DFT results

| Crystal | Space group | Case | Method | Remark | Result |
|---|---|---|---|---|---|
| Cu2 Li1 Na1 Se2 | No. 71 | +2% biaxial strain in the (001) plane | PET-OMat-S+D3(BJ) (machine-learned potential) | - | E_strain 1.938 meV per atom; ⟨σ_∥⟩ (tension positive) 0.644 GPa |
| Al1 Ga2 O6 Sc1 | No. 146 | -3% biaxial strain in the (0001) plane | DFT (PBE) | doubtful | E_strain 26.48 meV per atom |
| Mo1 Se1 Te3 W1 | No. 156 | +1% biaxial strain in the (0001) plane | rev-vdW-DF2 | - | E_strain 2.338 meV per atom; ⟨σ_∥⟩ (tension positive) 1.597 GPa |
| Ag1 Au1 | No. 6 | +0.75% shear strain between [010] and [001] | EAM (force field) | - | E_strain 0.082 meV per atom; shearing stress 0.208 GPa |